Calculated properties

PBE0-D3(BJ) predicts that gaseous AgCl(PMe3) has a Ag-Cl distance (centre to ligand) of 2.289 Å, a Ag-P distance (centre to ligand) of 2.322 Å, an intrinsic atomic orbital charge on the central Ag of 0.44 e and a Bader charge on the central Ag of 0.31 e. ωB97M-V/C-PCM//B3LYP-D4 predicts that ethylenediamine-assisted hydrolysis of the Si–O bond in Si(OSiH3)(OH)2-OSiH3 (SiO2 cluster model) in aqueous solution (3 further explicit waters, etchant at 1 mol/L, associative path) (remark: this method missed its lab check) has a Gibbs energy of the reactant complex relative to the separated reactants (25 °C) of 4.2 kJ/mol, a Gibbs energy of the first transition state relative to the separated reactants (Si-O forms and 2 H transfers, 25 °C) of 44.6 kJ/mol, a Gibbs energy of the intermediate relative to the separated reactants (adduct, 25 °C) of 21.5 kJ/mol, a Gibbs energy of the second transition state relative to the separated reactants (Si-O breaks, 25 °C) of 54.0 kJ/mol and a Gibbs energy of the product complex relative to the separated reactants (25 °C) of 9.2 kJ/mol. binary-encounter-Bethe (BEB) theory on Hartree-Fock orbitals with an ωB97M-V threshold predicts that gaseous MoClBr2 (name: dibromochloromolybdenum) (remark: not checked against measurements; Hartree-Fock's electronic state may differ from DFT's) has an electron-impact ionization rate coefficient (Maxwellian electrons, kT = 2 eV) of 3.4e-16 m³/s, an electron-impact ionization rate coefficient (Maxwellian electrons, kT = 3 eV) of 3e-15 m³/s, an electron-impact ionization rate coefficient (Maxwellian electrons, kT = 5 eV) of 2.1e-14 m³/s and an electron-impact ionization rate coefficient (Maxwellian electrons, kT = 10 eV) of 1.1e-13 m³/s. rev-vdW-DF2 gives Bi on In's site in free-standing monolayer InSe (remark: not checked against measurements) a formation energy when neutral (from solid Bi and solid In) of 1.35 eV.